Task: estimate the PBEsol result for Al2PAs (space group P3m1) (remark: without LO-TO splitting).
Answer: highest zone-center phonon 412 cm⁻¹

Q: What does r²SCAN give for Ru2GeHf (space group P4/mmm) (remark: without LO-TO splitting)?
A: The highest zone-center phonon is 237 cm⁻¹.

Q: What does LDA give for half-Heusler TiNiGe (space group F-43m) (remark: without LO-TO splitting)?
A: The highest zone-center phonon is 298 cm⁻¹.

Task: estimate the PBEsol result for rock-salt SnSe (space group Fm-3m) (remark: without LO-TO splitting).
Answer: highest zone-center phonon 38 cm⁻¹